Simulation summary

1. clean (-111)-oriented monoclinic HfO2 surface, surface Hf atom (bonded to 5 O, and to F of the adsorbate; 1.2 Å below the adsorbate-free surface's top heavy atom) beside reacted ClF3 (split into ClF (on O) and 2 × F (on Hf)), adsorbate coverage of 0.76 per nm²: HSE06 ΔSCF on r²SCAN+rVV10 geometries (remark: its lab check passed, but had no case like this; its calibration, in a metal, may not carry over; other products may be lower; less sure for a transition metal in a compound) BE(Hf 4f7/2) relative to E_vac of the surface prior to adsorption (single-line experimental calibration) 21.93 eV